First-principles data

## Rh3PtAl4 (Pmmm, No. 47), at 3 GPa
r²SCAN results
remark: without LO-TO splitting
highest zone-center phonon frequency: 345 cm⁻¹

## TiPdGe (F-43m), -0.75% biaxial strain in the (110) plane
PET-OMat-S (machine-learned potential) results
remark: without LO-TO splitting
highest zone-center phonon frequency: 249 cm⁻¹

## CsZnP (P63/mmc)
LDA results
remark: without LO-TO splitting
highest zone-center phonon frequency: 331 cm⁻¹

## Zr6ZnP2 (P-62m)
GGA-PBEsol results
remark: without LO-TO splitting
highest zone-center phonon frequency: 312 cm⁻¹

## CoPt (R-3m), on the lattice of RhPt
r²SCAN results
remark: without LO-TO splitting
highest zone-center phonon frequency: 239 cm⁻¹

## Ag2HgBr2I2 (P1, No. 1)
r²SCAN results
remark: without LO-TO splitting
highest zone-center phonon frequency: 143 cm⁻¹

## Pb2GeSSe5 (P3m1, No. 156), on the lattice of Sn2GeSSe5
rVV10 results
remark: without LO-TO splitting
highest zone-center phonon frequency: 254 cm⁻¹

## ReO3-type TiF3
GGA-PBEsol results
remark: without LO-TO splitting
highest zone-center phonon frequency: 514 cm⁻¹

## Zr3RhNi2 (P4/mmm)
SevenNet-l3i5 (machine-learned potential) results
remark: without LO-TO splitting
highest zone-center phonon frequency: 192 cm⁻¹

## Au2SiSe3 (Cmc21, No. 36)
r2SCAN+D3(BJ) results
remark: without LO-TO splitting
highest zone-center phonon frequency: 439 cm⁻¹

## AgIn3P2Te2 (P-4m2, No. 115)
r²SCAN results
remark: without LO-TO splitting
highest zone-center phonon frequency: 306 cm⁻¹

## NaVI3 (P63/mmc, No. 194)
r²SCAN results
remark: not the ground state; without LO-TO splitting
highest zone-center phonon frequency: 232 cm⁻¹

## Ge5Si3 (R3m), +2.4% uniaxial strain along [11-20]
Tersoff (force field) results
remark: without LO-TO splitting
highest zone-center phonon frequency: 434 cm⁻¹

## PbCd2ZnSe4 (Pm, No. 6), -2.4% biaxial strain in the (001) plane
SevenNet-0 (machine-learned potential) results
remark: without LO-TO splitting
highest zone-center phonon frequency: 185 cm⁻¹

## diamond (C)
r²SCAN results
remark: without LO-TO splitting
highest zone-center phonon frequency: 1323 cm⁻¹
measured: highest zone-centre phonon 1332 cm⁻¹ (diamond, single crystal, T2g, Raman)

## Al3Ga2As5 (Imm2)
PET-MAD-S 1.6 (machine-learned potential) results
remark: without LO-TO splitting
highest zone-center phonon frequency: 365 cm⁻¹